| Compound | Space group | Case | Functional | Remark | Result |
|---|---|---|---|---|---|
| clean Si(001)-2×1, with one Ge atom just under the site | - | reaction AsH3(g) → AsH2* + H* (dissociative adsorption) at the two atoms of one dimer (bare Si and bare Si), 2.36 nm² cell | transition-state theory on HSE06-D3(BJ)//r²SCAN+rVV10 | r2SCAN+rVV10 missed its lab check on barriers | log10 of the rate constant in s⁻¹ from the adsorbed state at 400 °C 8.3; log10 of the rate constant in s⁻¹ from the adsorbed state at 600 °C 9.3; log10 of the rate constant in s⁻¹ from the adsorbed state at 800 °C 9.9; log10 of the rate constant in s⁻¹ from the adsorbed state at 1000 °C 10.4 |
| gas-phase dissociation GeH3(NMe2)⁺ → GeH3 + NMe2⁺ | - | - | ωB97M-V//ωB97X-D3(BJ) | not checked against measurements; a ground state's spin is unsure; the ion is taken intact, though it has a lower isomer | energy of dissociation at 0 K 4.08 eV |
| HfSiO4 | I41/amd | interstitial K, with the pure elements as reservoirs | rev-vdW-DF2 with HSE06 band edges | a lower state may be missing; not checked against measurements | formation energy (E$_{F}$ = E$_{g}$/2) 5.09 eV; thermodynamically stable charge state at E$_{F}$ = E$_{VBM}$ + E$_{g}$/2 1 e |
| F in place of O in a stack of (010) monoclinic HfO$_{2}$ between (001) TiN electrodes | - | within the monoclinic HfO$_{2}$ layer, d = 7.3 Å from the electrode's outermost plane, interface 1, 3 Hf neighbours, 9.4×10¹³ cm^-2 | DFT-r2SCAN | one site in one model; not checked against measurements | defect formation energy, E$_{F}$ set by the metal electrode, μ from the total energies of the F$_{2}$ and O$_{2}$ molecules 0.59 eV |
| gaseous W(OMe)2 | - | name: dimethoxotungsten | ωB97X-D3(BJ) | a ground state's spin is unsure | ZPE correction 2.297 eV |
| the gas-phase dissociative electron attachment e⁻ + C2F3Br → CF2CBr + F⁻ | - | parent molecule: bromotrifluoroethylene | ωB97M-V//ωB97X-D3(BJ) | not checked against measurements | 0 K thermochemical limit for the reaction 1.73 eV |
| P21/c ZrO$_{2}$ with 3.12% of the cations replaced by Sc and 3.12% by V | - | σ = 0, single SQS configuration, Zr$_{30}$ScVO$_{64}$ | DFT-r2SCAN | not checked against measurements | tr(ε$_{∞}$)/3 4.93 |
| T-phase (P4mm) BaTiO$_{3}$ (001) layer between two grounded Au (001) contacts | - | 17 cation planes thick, ending in BaO, fcc Au strained to fit the film, abrupt single-domain model | TASK on r²SCAN+rVV10 geometries | the same calculation in HSE06 missed its lab check | electron barrier Φ$_{e}$ at the interface with negative bound polarization charge 1.69 eV; electron SBH at the interface on the head side of the polarization vector 1.14 eV; p-type Schottky barrier with polarisation pointing away from the interface 0.93 eV; hole barrier height for polarization directed toward the interface 1.47 eV |
| ZnSe (zinc selenide) | - | cobalt-on-zinc substitution (Co$_\text{Zn}$) | r²SCAN with HSE06 band edges | such peaks were too low in GaN; this method missed its lab check on levels | luminescence peak if a centre of charge -1 captures a hole radiatively 2.01 eV |
| bare (001) surface of C54-TiSi$_{2}$ | - | surface Ti atom (bonded to 8 Si, and to N of the adsorbate; level with the adsorbate-free surface's top heavy atom) beside intact adsorbed NF3, adsorption density 0.64 nm⁻² | r²SCAN ΔSCF on r²SCAN+rVV10 geometries | its lab check passed, but had no case like this; the thin slab distorts; the surface is metastable, as it has a lower form; at best metastable, as a reacted form is lower | Ti 2p3/2 BE shift from the substrate signal 0.40 eV; initial-state contribution to the Ti 2p3/2 core-level shift relative to the substrate peak 0.75 eV; Ti 2p3/2 final-state shift vs. the substrate line -0.35 eV |
| fluorinated β-Ga2O3(010), with 11.6 F per nm² | - | reaction GaI3* → Ga vacancy + GaI3(g) at a top Ga atom (originally bonded to 3 F and 2 O), 1.37 nm² cell | ωB97M-V//r²SCAN+rVV10 | not checked against measurements; a state may be metastable; the surface is metastable, as it has a lower form | energy change on desorption of the etch product 3.58 eV |
| TiNiSi-type AlPdY | - | r2SCAN cell and atomic positions, with c > a > b | DFT-r2SCAN | - | Sharvin conductance per unit area through the (111) plane 0.411 ×10¹⁵ S/m² |
| the gas-phase dissociative electron attachment e⁻ + HfEtCl3 → HfEtCl2 + Cl⁻ | - | - | CCSD(T)//ωB97X-D3(BJ) | not checked against measurements | 0 K thermochemical limit for the reaction 1.91 eV |
| gaseous TaO(OMe)3 | - | name: trimethoxooxotantalum | binary-encounter-Bethe (BEB) theory on Hartree-Fock orbitals with an ωB97M-V threshold | not checked against measurements; Hartree-Fock's electronic state may differ from DFT's | maximum total ionisation cross section by electron impact 17.4 Å²; position of the maximum in the electron ionisation cross-section 88 eV |
| hydrogen-terminated silicon (110) with one hydrogen atom on each outermost silicon atom | - | Mo atom (in Cl2HMoO2; bonded to 2 O, H and 2 Cl) of reacted MoO2Cl2 (turned into Cl2HMoO2 (with H from the slab, on Si)), adsorption density 0.80 nm⁻² | r²SCAN+rVV10 | other products may be lower | Mo-O bond length (min) 1.66 Å; Mo-O bond length (max) 1.86 Å; bonded Mo–H distance 1.69 Å; Mo-Cl bond length (min) 2.29 Å; Mo-Cl bond length (max) 2.30 Å; Δz above the uppermost heavy atom of the adsorbate-free surface 3.1 Å |
| 180° ferroelectric domain wall lying in the (10$\bar{1}$0) plane of wurtzite Al$_{0.667}$Mg$_{0.167}$Si$_{0.167}$N | - | IDB* boundary (zigzag), random-alloy model with 216 sites, one configuration only | r²SCAN+rVV10 | not checked against measurements | domain wall energy density 223 mJ/m²; mean DW migration barrier, planar wall, per step 602 mJ/m² |